When rhombohedral Nd5Se2S2 [#166] is calculated with DFT-r2SCAN (remark: 4f moments left out; the magnetic order is undecided), the magnetic moment per atom is 0.00 μ_B/atom.